First-principles data

When the recoil ejection of Ga(OH) from the surface of GaN(10-10) with one OH on each top Ga and one H on each top N (COM kick to Ga(OH) along the outward normal, E_recoil = 12.06 eV, 3 Ga-N bonds to slab, group's Ga at depth 2.15 Å from topmost atom, A_cell = 0.99 nm², T = 0 K, one run) is calculated with r2SCAN molecular dynamics, the force pulling the Ga(OH) back (at 10.3 fs) is 4.51 eV/Å, the force pulling the Ga(OH) back (at 20.8 fs) is 5.55 eV/Å, the force pulling the Ga(OH) back (at 34.3 fs) is 5.19 eV/Å, the force pulling the Ga(OH) back (at 50.8 fs) is 3.77 eV/Å, the force pulling the Ga(OH) back (at 73.3 fs) is 2.36 eV/Å and the force pulling the Ga(OH) back (at 103.3 fs) is 0.72 eV/Å.